hybrid DFT (HSE06) predicts that Ga3PAs2 (space group Immm, No. 71) has a mean density of states in a window of roughly ±0.2 eV centred on E_F of 0.457 states/eV per atom.

optPBE-vdW gives Ba3Al2GeSi (space group C2/c) an atomic volume of 32 Å^3/atom.

PET-OMAD-S (machine-learned potential) gives Al3RhCu2 (space group P4/mmm, No. 123) a B_0 of 141 GPa.

HSE12 predicts that SiCl3 (space group R-3, No. 148) (ε_biax = -1.6% in the (0001) plane) has a calculated band gap E_g of 6.8 eV.